First-principles data

BHI_ads on molybdenum (321) was studied in rev-vdW-DF2, where its shortest interfacial B–Mo bond, adsorbate B to surface Mo equals 2.19 Å, its shortest interfacial H–Mo bond, adsorbate H to surface Mo equals 1.91 Å, its shortest interfacial I–Mo bond, adsorbate I to surface Mo equals 2.84 Å, its B–H bond length in the adsorbate equals 1.29 Å and its B–I bond length in the adsorbate equals 2.32 Å.

Within ωB97M-V//ωB97X-D3(BJ), the gas-phase dissociative ionization e⁻ + TiF2(NMe2)2 → TiF2(NMe2)⁺ + NMe2 + 2 e⁻ (remark: not checked against measurements) is found to have a thermochemical threshold at 0 K of 10.60 eV.

a bilayer of MoSSe (Se-Mo-S from the bottom) on WSe2 sliding from AbA BcB to AbA CaC stacking (sites lettered from the bottom, anions in capitals, strained to a common lattice) was studied in r2SCAN+rVV10 (remark: not checked against measurements), where its lattice parameter equals 3.269 Å, its WSe$_2$ layer strain (biaxial) equals -1.04 %, its biaxial strain of the MoSSe (Se-Mo-S from the bottom) layer equals 1.03 %, its magnitude of the electrostatic potential step across a lone MoSSe layer on this lattice equals 0.732 V, its change in the potential step ΔV = V(vacuum above) − V(vacuum below) equals 82.5 mV and its switchable out-of-plane polarization P_2D (half the absolute change in dipole per area) equals 0.365 pC/m.

Within RPBE, a lone Ir adatom on 1.5% biaxially compressed Co(0001) is found to have a shortest distance to an Co atom at the transition state of the lowest-barrier hop of 2.32 Å, an adatom height at the transition state of the easiest hop, relative to the clean surface's outermost atom of 1.85 Å, a Bader charge at the saddle point for the most favorable hop of -0.45 e and a magnitude of the adatom's Hirshfeld spin moment at the transition state of the lowest-barrier hop of 1.44 Bohr magnetons.

The reaction Si(nPr)Cl3 → SiC3H7Cl2* + Cl* (Si(nPr)Cl3 = trichloro(propyl)silane) on a-Al$_2$O$_3$ with a surface OH coverage of 7.2 per nm² (1.11 nm² cell) was studied in rev-vdW-DF2//r2SCAN+rVV10 (remark: r2SCAN+rVV10 missed its lab check on barriers; one patch of a glass that a learned potential made; the slab has a lower form), where its apparent activation energy relative to the separated reactants equals -0.31 eV.

Within B3LYP-D4/C-PCM, the transition state in the aqueous cleavage of the Ge-Ge bond of Ge(SiH3)2(OH)-GeH3 (a cluster model of SiGe) by HF (3 further explicit waters, etchant at 1 mol/L, direct path with no adduct; at this point: Ge-F forms, Ge-Ge breaks and 4 H transfers) is found to have a Ge(central)–Ge(leaving) bond length of 3.475 Å, a magnitude of the unstable-mode frequency of 659 cm⁻¹, a forming Ge–F bond distance of 1.836 Å and an entering group–reaction centre–leaving group angle of 170 degrees.

Within PBE0-D3(BJ) on r2SCAN+rVV10 geometries, the reaction B-O + H2O → B-OH + H-O of one molecule with one B-O bond in borosilicate glass (Si$_{30}$B$_8$O$_{72}$ model, Si:B = 15:4) (mean over 3 typical bonds) (remark: the same calculation in r2SCAN+rVV10 missed its lab check on reaction energies; the glass is a bond-switching model) is found to have a reaction energy relative to the gas-phase molecule and the pristine glass (negative = exothermic) of -0.19 eV.

One CO2 molecule in amorphous hydrogenated carbon (a-C:H) containing 36 at.% hydrogen (C$_{96}$H$_{54}$ model) (at one cell's lowest site, centred 2.25 Å from the nearest atom of the undisturbed glass, closest contact O to H 2.31 Å, at rest) was studied in r2SCAN+rVV10 (remark: the glass is a bond-switching model; for the intact gas, which may also react with the glass), where its highest harmonic frequency of the guest (host atoms fixed) equals 2400 cm⁻¹, its rigid-host harmonic frequency ω of guest mode 2 (in descending order of frequency) equals 1350 cm⁻¹, its 3rd highest harmonic normal-mode frequency of the gas species with the glass network fixed equals 620 cm⁻¹, its 4th highest harmonic frequency from the guest-only partial Hessian equals 600 cm⁻¹, its 5th highest harmonic frequency from the guest-only partial Hessian equals 170 cm⁻¹ and its 6th highest harmonic frequency from the guest-only partial Hessian equals 150 cm⁻¹.